Computed values

Task: estimate the DFT-PBEsol result for B7PSb6 (I-4m2).
Answer: elastic constant C44 108.0 GPa, Poisson's ratio (Hill average) 0.184, Vickers hardness (empirical estimate) 13.52 GPa, longitudinal speed of sound in a polycrystal 6.255 km/s, transverse speed of sound in a polycrystal 3.893 km/s and elastic Debye temperature 498.6 K

Task: estimate the PET-OMAD-S (machine-learned potential) result for IrCuZnSn (I-4m2).
Answer: formation energy -0.1 eV per atom

Q: What does DFT-HSE06 give for Al3In2P4Sb (Cm)?
A: The calculated smallest direct gap is 2.047 eV.

Task: estimate the r²SCAN+rVV10 result for NiCrV4 (P4/mmm).
Answer: density of states within about 0.2 eV of the Fermi level 1.174 states/eV per atom

Q: What does PET-MAD-S 1.6 (machine-learned potential) give for AlInLi2Se4 (I-42m)?
A: The formation energy is -1.2 eV per atom.

Task: estimate the DFT-PBEsol result for GaAl2N2P (P3m1) (-2.25% uniaxial strain along [11-20], other dimensions held).
Answer: resistivity at 300 K 43 μΩ cm

Task: estimate the vdW-DF2 result for double perovskite NbAlSr2O6.
Answer: calculated smallest direct gap 2.924 eV

Task: estimate the evGW0@PBEsol result for KNbF6 (Fm-3m).
Answer: calculated band gap 11.7 eV

Task: estimate the DFT-r2SCAN result for cuprite Cu2O (uniaxially strained by +2.25% along [111]).
Answer: lattice constant a 4.247 Å, density 6.207 g/cm³, mean distance to the nearest neighbour 1.839 Å, shortest distance from Cu to its first shell of neighbours 1.838 Å, longest distance from Cu to its first shell of neighbours 1.843 Å and mean transverse strain -1.095 %
As measured, unstrained Cu2O (Pn-3m) has a density of 6 g/cm³ (293 to 298 K). As measured, unstrained Cu2O (cubic, Pn-3m) has a = 4.27 Å (300 K).

Task: estimate the DFT-PBEsol result for In7PAs6 (R3m) (+2% uniaxial strain along [11-20]) (remark: without LO-TO splitting).
Answer: highest zone-center phonon frequency 307 cm⁻¹

Q: What does DFT-HSE06 give for VSrO2 (R-3m) (cell parameters taken from CaVO2)?
A: The largest spin moment on one atom is 2.333 μB.

Task: estimate the optB88-vdW result for AlInSc2N4 (C2/m) (remark: doubtful: it includes the strain energy of another functional's geometry).
Answer: formation energy -1.5 eV per atom